Simulation summary

- elementary step cyclo-CH(SiI)CHCHCHCH* → (Cp)* + SiI* on the Si termination of IrSi(011) (cell axes b < a < c): optB88-vdW//rev-vdW-DF2 (remark: the same calculation in rev-vdW-DF2 missed its lab check; no saddle, as the path falls straight to the products; further bonds break past the saddle) top of the proposed energy profile, referenced to the adsorbed reactant 0.42 eV
- the gas-phase dissociative electron attachment e⁻ + CHF2Br → CF2Br⁻ + H: CCSD(T)//ωB97X-D3(BJ) (remark: not checked against measurements) thermodynamic energy threshold E_thr at 0 K 1.99 eV
- reaction CoFCl2⁺(g, rearranged) → CoFCl(g) + Cl⁺(g): ωB97M-V//ωB97X-D3(BJ) (remark: not checked against measurements) dissociation energy D_0 4.11 eV
- c-elemental silicon, carbon interstitial neighboring the hydrogen interstitial (C_i–H_i), μ_tot(q = +1) = 0 μB, μ_tot(q = 0) = 1 μB: DFT-HSE06 (remark: such values missed their lab check) Franck–Condon shift d_FC in charge state +1, from the geometry of charge state 0 0.19 eV, HR factor, q = +1, starting at the q = 0 geometry 9.3, effective vibrational quantum ħΩ at charge +1 along the generalized coordinate Q between charge states +1 and 0 21 meV, Franck–Condon shift d_FC in charge state 0, from the geometry of charge state +1 0.09 eV, HR factor, q = 0, starting at the q = +1 geometry 4.5, effective vibrational quantum ħΩ at charge 0 along the generalized coordinate Q between charge states +1 and 0 20 meV
- wurtzite CoO(0001) with 5.7 bridging OH per nm² (a model of native cobalt oxide), reaction [C5H7O2]* + Hf(NMe2)4 → NMe2* + [C5H7O2]Hf(NMe2)3* (Hf(NMe2)4 = tetrakis(dimethylamido)hafnium) at a full inhibitor layer of acetylacetone (enol) (bound by Hacac + OH* → C5H7O2* + H2O; 2.8 per nm²), lateral cell area: 1.40 nm²: HSE06-D3(BJ)//r2SCAN+rVV10 (remark: not checked against measurements; a surface atom is drawn up, over an unknown barrier; other bonds change too) reaction energy from the separated reactants to the adsorbed products 0.72 eV
- gas-phase dissociative electron attachment e⁻ + GeH2(py) → GeH(py)⁻ + H, py: pyridine: CCSD(T)//ωB97X-D3(BJ) (remark: not checked against measurements) thermodynamic energy threshold E_thr at 0 K 2.19 eV
- ordered Sc0.125Al0.875N in Cm, no. 8, antimony on the scandium site (SbSc), alloy with ordered site occupancies: DFT-HSE06 closest antimony–nitrogen distance, charge state +2 1.96 Å, displacement of Sb from the lattice site in charge state +2 0.04 Å, closest antimony–nitrogen distance, charge state 0 2.05 Å, displacement of Sb from the lattice site in charge state 0 0.10 Å, closest antimony–nitrogen distance, charge state -1 2.08 Å, displacement of Sb from the lattice site in charge state -1 0.26 Å
- amorphous phase of InGaZnO4 (3 K/ps quench), Zn atom (neighbours O at 1.95, 1.99, 2.03 and 2.04 Å; nearest metal Zn at 2.95 Å; 2.43 Å from the defect) at interstitial H (charge +1; as a hydroxyl; nearest metals Ga at 2.3 Å, Zn at 2.4 Å, Zn at 2.5 Å, Ga at 2.6 Å and Zn at 3.2 Å): DFT-r2SCAN (remark: such values missed their lab check; a learned potential made the glass; the sign means little, as η is near 1) ⁶⁷Zn quadrupolar coupling constant C_Q -16.9 MHz, EFG asymmetry parameter η 0.89
- Si(001)-(2×1)-H surface, reaction SiHCl(g) + H* → SiH2Cl* (insertion in a surface bond) at a surface Ge atom next to Ge, 2.36 nm² slab cell: r2SCAN+rVV10 d(Si–Ge) at the TS (bond formed) 2.73 Å, d(Si–H) at the TS (bond formed) 1.50 Å, transition-state interatomic distance of the Ge–H bond broken in the reaction 2.25 Å, lower bound on the imaginary frequency of the transition state 577 cm^-1
- gas-phase ion-pair formation e⁻ + GaMe2(OCH2CF3) → GaMe2⁺ + OCH2CF3⁻ + e⁻: B2GP-PLYP-D3(BJ)//ωB97X-D3(BJ) (remark: not checked against measurements) thermodynamic energy threshold E_thr at 0 K 7.77 eV
- Mn4 cluster adsorbed on the bare TiN(111) surface with Ti termination, lowest-energy flat-lying configuration: DFT-PBEsol (remark: the slab's magnetism may be an artefact) min. d(Mn–Mn), intracluster 2.58 Å, d_min(Ti_surf) 2.53 Å, net atomic charge summed over the cluster, Bader method -1.82 e, net Hirshfeld spin moment of the cluster 14.1 Bohr magnetons, adhesion energy relative to the free cluster frozen in its supported geometry (positive = bound) 10.60 eV
- an N vacancy near the interface of Si3N4 on the polar faces of GaN, 5.1 Å into the amorphous Si3N4 from interface 1, the Ga face, (0001), of GaN against Si3N4, at a site bonded to 3 Si, Fermi level at the VBM of GaN, against N2 molecules: DFT-r2SCAN (remark: one site in one model; includes a wider rearrangement of the stack; not checked against measurements) formation energy of the defect with charge q = +1 -2.23 eV, formation energy of the defect with charge q = 0 -0.28 eV, formation energy of the defect with charge q = -1 2.11 eV